Compound; System; Functional; Remark; Bond dissociation energy (BDE) at 0 K [eV]
the gas-phase dissociation MoCl4Br → MoCl3Br + Cl; -; r2SCAN-D4//ωB97X-D3(BJ); not checked against measurements; 2.08
reaction CF₃CH=CF₂(g) → CF₃CHCF(g) + F(g); parent molecule: 1,1,3,3,3-pentafluoropropene; PBE0-D3(BJ)//ωB97X-D3(BJ); not checked against measurements; 5.40
gas-phase dissociation SiH2(OEt) → SiH2 + OEt; -; B2GP-PLYP-D3(BJ)//ωB97X-D3(BJ); "not checked against measurements; a structure keeps a stray imaginary mode"; 3.81
unimolecular decomposition of Ti(O)H₂(g) to Ti(O)H(g) and H(g); -; CCSD(T)//ωB97X-D3(BJ); "not checked against measurements; some of this molecule's thresholds have a large triples correction"; 2.83
gas-phase dissociation HfCp(NMe2)3 → Hf(NMe2)3 + Cp; -; B2GP-PLYP-D3(BJ)//ωB97X-D3(BJ); not checked against measurements; 4.52
gas-phase dissociation SeH(vinyl) → Se(vinyl) + H; -; ωB97M-V//ωB97X-D3(BJ); not checked against measurements; 3.05
gas-phase dissociation dmp → (CH3)2NCH2CH2 + CH2; parent molecule: 3-dimethylaminopropyl radical; PBE0-D3(BJ)//ωB97X-D3(BJ); not checked against measurements; 4.16
dissociation of gaseous Sn(O₂CH)₂ into Sn(O₂CH) and O₂CH; -; r2SCAN-D4//ωB97X-D3(BJ); not checked against measurements; 4.01
gas-phase dissociation Pd(allyl)(NH2) → Pd(allyl) + NH2; -; ωB97M-V//ωB97X-D3(BJ); "not checked against measurements; unsure, as CCSD(T) disagrees"; 2.73
unimolecular decomposition of RhBr(CO)₃(g) to Rh(CO)₃(g) and Br(g); -; PBE0-D3(BJ)//ωB97X-D3(BJ); not checked against measurements; 3.18
the gas-phase dissociation AlCl(AsH3) → Al(AsH3) + Cl; -; ωB97M-V//ωB97X-D3(BJ); not checked against measurements; 5.21
unimolecular decomposition of SiH₂(NiPr₂)(g) to SiH(NiPr₂)(g) and H(g); -; PBE0-D3(BJ)//ωB97X-D3(BJ); not checked against measurements; 2.21